Simulation summary

PW6B95-D3(BJ)//ωB97X-D3(BJ) gives the product complex for the gas-phase protonolysis reaction TiH3I + H2 → TiH4 + HI (multiplicity = 1) (remark: not checked against measurements) a ΔH(298 K) relative to separated reactants of 163.3 kJ/mol.
PW6B95-D3(BJ)//ωB97X-D3(BJ) gives the reactant complex (RC) of the protolysis MoO(CH3O)2Cl2(g) + CH3OH(g) → MoO(CH3O)3Cl(g) + HCl(g) (multiplicity = 1) (remark: not checked against measurements) a ΔH(298 K) relative to separated reactants of -46.6 kJ/mol.